Simulation summary

Mo₃VS₆Se₂ (P6̄m2), neutral interstitial H (Hᵢ), 36-atom host supercell, chemical potentials taken from the elemental phases
functional: r2SCAN
remark: doubtful: it includes the strain energy of another functional's geometry
formation energy E_f: 0.0 eV